Calculated properties

Compound	Space group	Functional	Surface energy γ [J/m^2]
tetragonal ScHf5Pd16Si7 (213) surface	No. 107	DFT (r2SCAN)	1.8